* Nb2V10Au3Hg (space group Pmmm), temperature: 300: Boltzmann equation in PET-OMat, on a structure that the potential relaxed and DFT didn't mean ratio of phonon linewidth to phonon frequency at room temperature from the Boltzmann equation with MLIP force constants 0.86 %, relative coherence contribution to the lattice thermal conductivity at room temperature (BTE, machine-learned potential) 4.03 %, MLIP-BTE ratio of four-phonon to total scattering for heat-conducting modes at room temperature 9.1 %, phonon mean free path at which the normalized cumulative κL reaches 0.5 (BTE with an MLFF, T = 300 K) 22.5 nm
* NaNi3O6 (space group Cmcm), temperature: 300: Boltzmann equation in PET-OMat, on a structure that the potential relaxed and DFT didn't mean ratio of phonon linewidth to phonon frequency at room temperature from the Boltzmann equation with MLIP force constants 3.37 %, relative coherence contribution to the lattice thermal conductivity at room temperature (BTE, machine-learned potential) 6.00 %, MLIP-BTE ratio of four-phonon to total scattering for heat-conducting modes at room temperature 10.8 %, phonon mean free path at which the normalized cumulative κL reaches 0.5 (BTE with an MLFF, T = 300 K) 8.9 nm